1. titanium carbide (TiC) in Fm-3m, one Cl atom captured by the C monovacancy: RPBE on rescaled r2SCAN geometries (remark: not checked against measurements; the lowest interstitial has a host atom off its site, which may take a high barrier to reach) log10 of the vacancies per host atom needed to trap half of the Cl (100 °C) -46.1, log10 of the vacancies per host atom needed to trap half of the Cl (400 °C) -24.9, log10 of the vacancies per host atom needed to trap half of the Cl (800 °C) -15.1